compound & case & method & remark & result \\
\hline
amorphous SiO$_2$ with 4.1×10¹⁴ OH/cm² & reaction O-H* + Mo(NtBu)2(NMe2)2 → O-Mo(NtBu)2(NMe2)* + HNMe2 (Mo(NtBu)2(NMe2)2 = bis(tert-butylimido)bis(dimethylamido)molybdenum) at a full inhibitor layer of acetic acid (bound by AcOH + OH* → C2H3O2* + H2O; 3.4 per nm²), less one molecule per cell,, 1.45 nm² cell & r2SCAN+rVV10 & not checked against measurements; an unconfirmed saddle; one patch of a glass that a learned potential made; the slab has a lower form & transition-state energy (relative to the separated reactants) -0.82 eV; activation barrier (from the adsorbed state) 0.14 eV \\
hydroxylated m-ZrO$_2$($\bar{1}$11) slab carrying 4.5 bridging OH per nm² & reaction Ru(tmm)(CO)3 → Ru(tmm)(CO)2* + CO (Ru(tmm)(CO)3 = tricarbonyl(trimethylenemethane)ruthenium) at a full inhibitor layer of acetic acid (bound by AcOH + OH* → C2H3O2* + H2O; 4.5 per nm²), 1.33 nm² cell & ωB97M-V//r2SCAN+rVV10 & not checked against measurements; from a constrained structure, not a true saddle & transition-state energy (relative to the separated reactants) 2.54 eV; activation barrier (from the adsorbed state) 3.37 eV; shift of the transition-state energy by the inhibitor (inhibited less uninhibited surface, each at its best site) 1.86 eV \\
clean NiSi(010) (Pnma setting, b the shortest axis) & reaction [C6H5N]H* + HfCl4 → [C6H5N]HfCl3* + HCl at a full inhibitor layer of aniline (bound by aniline → C6H6N* + H*; 2.7 per nm²), 1.13 nm² cell & r2SCAN+rVV10 & not checked against measurements; from a constrained structure, not a true saddle; the slab has a lower form & transition-state energy (relative to the separated reactants) 0.91 eV; activation barrier (from the adsorbed state) 2.14 eV \\
bare W(110) surface & reaction MoCl5 → MoCl4* + Cl* at a full inhibitor layer of trichloro(propyl)silane (bound by Si(nPr)Cl3 → SiC3H7* + 3 Cl*; 1.3 per nm²), less one molecule per cell,, 1.48 nm² cell & optB88-vdW//r2SCAN+rVV10 & not checked against measurements; the inhibitors move aside, over an unknown barrier & transition-state energy (relative to the separated reactants) -6.32 eV; shift of the transition-state energy by the inhibitor (inhibited less uninhibited surface, each at its best site) -0.33 eV \\
amorphous TiO$_2$ with 4.1×10¹⁴ OH/cm² & reaction O-[C3H9Si]* + Hf(NMe2)4 → O-Hf(NMe2)3* + [C3H9Si]NMe2 (Hf(NMe2)4 = tetrakis(dimethylamido)hafnium) at a full inhibitor layer of (dimethylamino)trimethylsilane (bound by SiMe3(NMe2) + H* → SiC3H9* + C2H7N; 3.4 per nm²), 1.46 nm² cell & rev-vdW-DF2//r2SCAN+rVV10 & not checked against measurements; from a constrained structure, not a true saddle; one patch of a glass that a learned potential made & transition-state energy (relative to the separated reactants) 0.99 eV; activation barrier (from the adsorbed state) 1.56 eV \\
bare Ru(0001) surface & reaction Ta(NMe2)5 → C10H29N5Ta* + H* (by C-H scission; Ta(NMe2)5 = pentakis(dimethylamido)tantalum) at a full inhibitor layer of acetic acid (bound by AcOH → C2H3O2* + ½ H2; 7.6 per nm²), less one molecule per cell,, 1.57 nm² cell & optB88-vdW//r2SCAN+rVV10 & not checked against measurements & transition-state energy (relative to the separated reactants) 1.30 eV; activation barrier (from the adsorbed state) 2.10 eV; shift of the transition-state energy by the inhibitor (inhibited less uninhibited surface, each at its best site) 2.61 eV \\
bare Cu(111) surface & reaction Mo(cht)(CO)3 → Mo(cht)(CO)2* + CO* (Mo(cht)(CO)3 = tricarbonyl(cycloheptatriene)molybdenum), 0.88 nm² cell & rev-vdW-DF2//r2SCAN+rVV10 & r2SCAN+rVV10 missed its lab check on barriers; a higher saddle may lie on the way & transition-state energy (relative to the separated reactants) -0.44 eV \\
amorphous Al2O3 with 7.2 OH per nm² & reaction O-H* + InMe3 → O-InMe2* + CH4 (InMe3 = trimethylindium), 1.11 nm² cell & r2SCAN+rVV10 & this method missed its lab check on barriers; one patch of a glass that a learned potential made; the slab has a lower form & transition-state energy (relative to the separated reactants) -0.94 eV \\
amorphous MgSiO3 & reaction Si-O + NH3 → Si-NH2 + H-O of one molecule with one Si-O bond, at one 1.56 Å bond picked for a low transition state and for a low product, with the attacked Si bonded to 4 O, and the leaving O to 1 Si and 1 Mg at an angle of 135° to the bond & r2SCAN on r2SCAN+rVV10 geometries & barely checked against measurements; a learned potential made the glass; other bonds change too; probably about 0.2 eV too low, to judge by coupled cluster on molecules; the search is unsure in glasses with a metal; the attacked bond doesn't fully break; a higher saddle may lie on the way & transition-state energy (relative to the free gas and the empty glass) 0.54 eV \\
organosilicate glass (SiCOH) with CH3/Si = 1/3 (Si$_{30}$C$_{10}$O$_{55}$H$_{30}$ model) & reaction Si-CH3 + NH3 → Si-NH2 + CH4 of one molecule with one Si-CH3 bond, at one 1.83 Å bond picked as typical, with the attacked Si bonded to 3 O and 1 C, and the leaving C to 3 H and 1 Si at angles of 108°, 112° and 113° to the bond & r2SCAN on r2SCAN+rVV10 geometries & barely checked against measurements; the glass is a bond-switching model; probably about 0.2 eV too low, to judge by coupled cluster on molecules & transition-state energy (relative to the free gas and the empty glass) 2.24 eV; activation barrier (from the molecule's lowest state beside the bond) 2.32 eV \\
wurtzite CoO(0001) with 5.7 bridging OH per nm² (a model of cobalt's native oxide) & reaction Ru(tmm)(CO)3 → C7H5O3Ru* + H* (by C-H scission, and then H2O leaves to the gas; Ru(tmm)(CO)3 = tricarbonyl(trimethylenemethane)ruthenium) at a full inhibitor layer of acetic acid (bound by AcOH + OH* → C2H3O2* + H2O; 5.7 per nm²), less one molecule per cell,, 1.40 nm² cell & optB88-vdW//r2SCAN+rVV10 & not checked against measurements; from a constrained structure, not a true saddle; the highest top is that of the by-product's leaving; the true top may be higher; this method nearly closes the oxide's gap & transition-state energy (relative to the separated reactants) 1.05 eV; activation barrier (from the adsorbed state) 1.92 eV; energy of an earlier top, at which the bonds change (relative to the separated reactants) 0.29 eV \\
amorphous La2Si2O7 & reaction Si-O + H2O → Si-OH + H-O of one molecule with one Si-O bond, at one 1.59 Å bond picked as typical, with the attacked Si bonded to 4 O, and the leaving O to 1 Si and 2 La at angles of 95° and 119° to the bond & rev-vdW-DF2 on r2SCAN+rVV10 geometries & barely checked against measurements; a learned potential made the glass; other bonds change too; probably about 0.2 eV too low, to judge by coupled cluster on molecules; the search is unsure in glasses with a metal; the attacked bond doesn't fully break & transition-state energy (relative to the free gas and the empty glass) 1.08 eV; activation barrier (from the molecule's lowest state beside the bond) 0.86 eV \\